Computed values

MEAM (force field) predicts that Fe$_5$CoNi$_2$ [I4/mmm] (ε$_{biax}$ = +2% in the (001) plane) has a strain energy of 4.223 meV per atom and an average in-plane stress (σ$_{xx}$ + σ$_{yy}$)/2 (tensile > 0) of 2.486 GPa. PBEsol gives WAlO$_4$ [C2/m] (ε$_{biax}$ = +3% in the (100) plane) a strain energy of 21.33 meV per atom and an average in-plane stress (σ$_{xx}$ + σ$_{yy}$)/2 (tensile > 0) of 11.55 GPa. r²SCAN gives ordered InP$_{0.8}$Sb$_{0.2}$ [I-4m2] (under uniaxial strain of +1.5% in the [001] direction) a strain energy of 1.083 meV per atom and a stress along the uniaxial loading direction (positive for tension) of 0.860 GPa. PET-MAD-S 1.6 (machine-learned potential) gives α-quartz germanium dioxide [P3$_1$21] (under uniaxial strain of -0.75% in the [1-100] direction) a strain energy of 0.102 meV per atom and a stress along the uniaxial loading direction (positive for tension) of -0.343 GPa. r2SCAN+D3(BJ) gives arsenic triselenide [C2/m] (under uniaxial strain of +1% in the [010] direction) a strain energy of 0.671 meV per atom and a stress along the uniaxial loading direction (positive for tension) of 0.910 GPa. r²SCAN gives NaAg2AlCl6 [R3, No. 146] (under biaxial strain of +2.4% in the (10-10) plane) a strain energy of 2.868 meV per atom and an average in-plane stress (σ$_{xx}$ + σ$_{yy}$)/2 (tensile > 0) of 0.963 GPa. r²SCAN predicts that Cd5S3Se2 [Immm] (+0.75% shear strain between [001] and [100]) has a strain energy of 0.152 meV per atom and a τ of 0.299 GPa. LDA gives Ba$_2$SrWO$_6$ [C2/m] (ε$_{biax}$ = +2.25% in the (010) plane) a strain energy of 10.24 meV per atom and an average in-plane stress (σ$_{xx}$ + σ$_{yy}$)/2 (tensile > 0) of 4.587 GPa. PET-OMAD-S (machine-learned potential) gives Y$_2$WMoGe$_2$C [Cm] (under uniaxial strain of +3% in the [001] direction) a strain energy of 4.211 meV per atom and a stress along the uniaxial loading direction (positive for tension) of 2.450 GPa. MACE-MPA-0 (machine-learned potential) predicts that Zr$_2$N$_2$Te [P-3m1] (uniaxially strained by +1.5% along [11-20], zero transverse strain) has a strain energy of 2.586 meV per atom and a stress along the uniaxial loading direction (positive for tension) of 3.208 GPa. SevenNet-0 (machine-learned potential) predicts that VW$_8$ [I4/mmm] (under +3.6% shear between [100] and [001]) has a strain energy of 1.713 meV per atom and a τ of 1.028 GPa. r²SCAN predicts that barium titanate [Amm2] (under +3.6% shear between [001] and [010]) has a strain energy of 1.028 meV per atom and a τ of 0.528 GPa. MACE-MPA-0 (machine-learned potential) gives V$_2$Cr$_2$C$_3$ [C2/m] (ε$_{biax}$ = +0.5% in the (001) plane) a strain energy of 0.808 meV per atom and an average in-plane stress (σ$_{xx}$ + σ$_{yy}$)/2 (tensile > 0) of 2.715 GPa. PET-OMat-S (machine-learned potential) gives L21 GdAg$_2$In (under +2.25% shear between [110] and [001]) a strain energy of 1.149 meV per atom and a τ of 0.742 GPa. PET-OMAD-S (machine-learned potential) predicts that Ta$_4$Pt$_5$Pd [P4/mmm] (under uniaxial strain of +1.5% in the [100] direction) has a strain energy of 2.998 meV per atom and a stress along the uniaxial loading direction (positive for tension) of 3.862 GPa. r²SCAN predicts that Ga6AlN2As5 [Cm] (-3.6% uniaxial strain along [010]) has a strain energy of 11.43 meV per atom and a stress along the uniaxial loading direction (positive for tension) of -5.510 GPa. r2SCAN+D3(BJ) gives C4H10 [P21/c] (-3.6% biaxial strain in the (001) plane, other dimensions held) a strain energy of 1.715 meV per atom and an average in-plane stress (σ$_{xx}$ + σ$_{yy}$)/2 (tensile > 0) of -1.187 GPa. BEEF-vdW predicts that CdZn$_2$O$_3$ [P3m1] (ε$_{biax}$ = +0.75% in the (10-10) plane) has a strain energy of 0.692 meV per atom and an average in-plane stress (σ$_{xx}$ + σ$_{yy}$)/2 (tensile > 0) of 1.169 GPa. MACE-MPA-0+D3(BJ) (machine-learned potential) gives PrSCl [P4/nmm] (+3.6% shear strain between [110] and [001]) a strain energy of 3.054 meV per atom and a τ of 1.200 GPa. SevenNet-0 (machine-learned potential) gives TiSi3O8 [P2/m] (+0.5% biaxial strain in the (001) plane) a strain energy of 0.640 meV per atom and an average in-plane stress (σ$_{xx}$ + σ$_{yy}$)/2 (tensile > 0) of 2.362 GPa. r2SCAN+D3(BJ) gives ordered ZrSe$_{1.5}$Te$_{0.5}$ [C2/m] (uniaxially strained by +1.5% along [010], zero transverse strain) a strain energy of 1.817 meV per atom and a stress along the uniaxial loading direction (positive for tension) of 1.508 GPa. SevenNet-l3i5 (machine-learned potential) predicts that Nb$_5$Ru [Cmmm] (under +4.5% shear between [001] and [100]) has a strain energy of 2.467 meV per atom and a τ of 1.021 GPa. MEAM (force field) gives Fe$_2$Co [P-3m1] (ε$_{biax}$ = +1.2% in the (0001) plane) a strain energy of 4.297 meV per atom and an average in-plane stress (σ$_{xx}$ + σ$_{yy}$)/2 (tensile > 0) of 4.854 GPa. r²SCAN gives Sc$_4$C$_3$ [I-43d] (under biaxial strain of +1.5% in the (001) plane, other dimensions fixed) a strain energy of 4.823 meV per atom and an average in-plane stress (σ$_{xx}$ + σ$_{yy}$)/2 (tensile > 0) of 3.806 GPa. SOGGA11 predicts that delafossite copper gallium oxide (under +3.38% shear between [1-100] and [0001]) has a strain energy of 1.411 meV per atom and a τ of 1.072 GPa. PBEsol predicts that MoSiGe [P3$_2$12] (ε$_{biax}$ = +1.5% in the (11-20) plane) has a strain energy of 8.499 meV per atom and an average in-plane stress (σ$_{xx}$ + σ$_{yy}$)/2 (tensile > 0) of 6.386 GPa. EAM (force field) predicts that Ta$_4$Mo$_3$ [C2/m] (ε$_{biax}$ = -0.5% in the (001) plane) has a strain energy of 0.829 meV per atom and an average in-plane stress (σ$_{xx}$ + σ$_{yy}$)/2 (tensile > 0) of -1.577 GPa. CHGNet 0.3.0 (machine-learned potential) gives Sc$_4$SnSe$_3$ [Cmmm] (ε$_{biax}$ = -2.25% in the (010) plane) a strain energy of 9.922 meV per atom and an average in-plane stress (σ$_{xx}$ + σ$_{yy}$)/2 (tensile > 0) of -3.482 GPa. rev-vdW-DF2 predicts that NbWSe2Te2 [P3m1] (-0.5% biaxial strain in the (0001) plane) has a strain energy of 0.677 meV per atom and an average in-plane stress (σ$_{xx}$ + σ$_{yy}$)/2 (tensile > 0) of -0.825 GPa. PET-OMAD-S (machine-learned potential) gives B11 TiAg (under uniaxial strain of +1.6% in the [110] direction) a strain energy of 0.272 meV per atom and a stress along the uniaxial loading direction (positive for tension) of 0.326 GPa. MACE-MPA-0 (machine-learned potential) gives Zr$_2$NbSi$_2$ [P4/mbm] (uniaxially strained by -3.6% along [110], zero transverse strain) a strain energy of 21.51 meV per atom and a stress along the uniaxial loading direction (positive for tension) of -11.15 GPa. rev-vdW-DF2 predicts that GeSb$_2$S$_4$ [R3m] (ε$_{biax}$ = -0.8% in the (0001) plane) has a strain energy of 1.077 meV per atom and an average in-plane stress (σ$_{xx}$ + σ$_{yy}$)/2 (tensile > 0) of -0.848 GPa.